First-principles data

At the r2SCAN with spin-orbit coupling in second variation level, D019 Fe₃Ga shows an orbital moment of the most magnetic atom in r2SCAN of 0.048 μB. At the r2SCAN+U+rVV10 level, Pb₃MnO₄ [P6₃/m] shows a magnetic moment of 0.00 μB/atom.